Simulation summary

According to r2SCAN+rVV10, P63/mmc Pt2B(0001) on I-42d CuGaS2(101) (remark: this method failed a lab check: work of separation) has an ideal work of separation (W_sep) of 1.89 J/m².